SiCl₃CH₂CHCH₂* → CH₂CHCH₂* + SiCl₃* on Ni/Si-terminated NiSi(111) | optB88-vdW//rev-vdW-DF2 (remark: the same calculation in rev-vdW-DF2 missed its lab check; only an estimate, as no saddle converged) | activation energy (Ea) relative to the adsorbed reactant state: 2.20 eV | ETS − E(gas-phase reactant): 0.33 eV
dissociation of MoOCl₄* into MoCl₄* and O* on Si-terminated hexagonal MoSi₂(101̄1) | RPBE//rev-vdW-DF2 (remark: it probably has a faster way to split; only an estimate, as no saddle converged; further bonds break past the saddle) | activation energy (Ea) relative to the adsorbed reactant state: 0.56 eV | ETS − E(gas-phase reactant): -0.83 eV
elementary step CHC* → CH* + C* on NiSi₂(111) with Si termination | rev-vdW-DF2 (remark: this method missed its lab check; the surface itself rearranges) | activation energy (Ea) relative to the adsorbed reactant state: 2.30 eV
Cl transfer from adsorbed SiClF₃ to the Si/Ti-terminated C54-TiSi₂(131) surface (unit cell with a < b < c) to give SiF₃* and Cl* | r2SCAN+rVV10//rev-vdW-DF2 (remark: the same calculation in rev-vdW-DF2 missed its lab check) | activation energy (Ea) relative to the adsorbed reactant state: 0.19 eV | ETS − E(gas-phase reactant): -0.52 eV
CO* → C* + O* on Al/Co-terminated CoAl(110) | rev-vdW-DF2 (remark: this method missed its lab check) | activation energy (Ea) relative to the adsorbed reactant state: 1.95 eV | ETS − E(gas-phase reactant): -0.35 eV
elementary step IrI₂* → IrI* + I* at the Al/Ir-terminated (110) surface of IrAl | optB88-vdW//rev-vdW-DF2 (remark: the same calculation in rev-vdW-DF2 missed its lab check) | activation energy (Ea) relative to the adsorbed reactant state: 0.61 eV
CH₃CHC* → CH₂CHC* + H* on Si-terminated TiSi(210) (b < c < a) | RPBE//rev-vdW-DF2 | activation energy (Ea) relative to the adsorbed reactant state: 0.65 eV
the reaction Si(CH3)3(OC(CH3)(CHC(CH3)(O)))* → acac* + Si(CH3)3* on Mo(110), acac: acetylacetonate | r2SCAN+rVV10//rev-vdW-DF2 (remark: the same calculation in rev-vdW-DF2 missed its lab check; it probably has a faster way to split) | activation energy (Ea) relative to the adsorbed reactant state: 0.69 eV | ETS − E(gas-phase reactant): -3.07 eV
Ta(cyclo[CCHCHCHCH])(CO)₄* → Ta(CO)₄* + cyclo[CCHCHCHCH]* on Al-terminated Al₃Ta(110) | r2SCAN+rVV10//rev-vdW-DF2 (remark: the same calculation in rev-vdW-DF2 missed its lab check) | activation energy (Ea) relative to the adsorbed reactant state: 0.38 eV
elementary step CH₃CNCH₃* → CH₃CNCH₂* + H* at the Al/Rh-terminated (110) surface of RhAl | optB88-vdW//rev-vdW-DF2 (remark: the same calculation in rev-vdW-DF2 missed its lab check) | activation energy (Ea) relative to the adsorbed reactant state: 1.34 eV
H-transfer step from adsorbed CH₃NC to the Rh(111) surface, CH₃NC* → CH₂NC* + H* | RPBE//rev-vdW-DF2 | activation energy (Ea) relative to the adsorbed reactant state: 1.26 eV
the reaction AlH3(N(CH3)3)* → AlH2(N(CH3)3)* + H* on Ru(0001) | RPBE//rev-vdW-DF2 (remark: it probably has a faster way to split) | activation energy (Ea) relative to the adsorbed reactant state: 0.12 eV | ETS − E(gas-phase reactant): -2.91 eV
reaction Si(CH3)(N(C(CH3)(NCH3))(CH3))* → SiN(C(CH3)(NCH3))(CH3)* + CH3* on Ir(111) | rev-vdW-DF2 (remark: this method missed its lab check) | activation energy (Ea) relative to the adsorbed reactant state: 1.59 eV
reaction SiC* → C* + Si* on Si-terminated NbSi2(10-12) | optB88-vdW//rev-vdW-DF2 (remark: the same calculation in rev-vdW-DF2 missed its lab check) | activation energy (Ea) relative to the adsorbed reactant state: 1.39 eV
reaction Al(CH3)(Cp)* → Al(CH3)* + (Cp)* on Al-terminated RuAl(100) | r2SCAN+rVV10//rev-vdW-DF2 (remark: the same calculation in rev-vdW-DF2 missed its lab check) | activation energy (Ea) relative to the adsorbed reactant state: 0.70 eV
CH₂CN* → CH₂* + CN* on Co/Si-terminated CoSi(100) | rev-vdW-DF2 (remark: this method missed its lab check) | activation energy (Ea) relative to the adsorbed reactant state: 0.95 eV